Simulation summary

r²SCAN gives interstitial Au in amorphous SiO$_2$ (in the +2 charge state, mean over the most stable site of each cell) (remark: this method missed its lab check; a learned potential made the glass) a distance from Au to its nearest atom of 2.05 Å.